Simulation summary

compound & symmetry & functional & remark & calculated band gap [eV] \\
\hline
CaLaBr4 & C2/c & r²SCAN+rVV10 & - & 0.00 \\
As$_{2}$EuO$_{8}$Sr$_{2}$ & R$\bar{3}$m, no. 166 & DFT-r2SCAN & - & 0.00 \\
YCuTeS & P21/c & DFT-HSE06 & - & 1.13 \\
NdP$_{5}$ & P2$_{1}$/m, no. 11 & DFT-HSE06 & 4f levels left out & 0.55 \\